At the PBE+D3 level, La2AgCuSi2 (P-6m2) shows a density of states within about 0.2 eV of the Fermi energy of 0.625 states/eV per atom.
According to PBE+D3(BJ), TiRhCl6 (C2) has a unit-cell parameter a of 5.971 Å, a unit-cell parameter b of 10.12 Å, a lattice constant c of 6.109 Å, a ρ_calc of 3.429 g/cm^3, an avg. NN distance r_NN of 2.336 Å and a conventional-cell β of 107.5 °.
At the DFT-PBE level, the (100) surface of Ga2AlSb3 (Imm2) (8.8 Å film) shows a surface energy σ of 0.47 J m-2.
At the PET-OMAD-S (machine-learned potential) level, a 4H-Ag(0001) slab (P63/mmc) (16.3 Å thin film) shows a surface energy σ of 0.97 J m-2. When Ag (Fm-3m) is measured, the mean surface energy is 1.12 J/m² (polycrystal).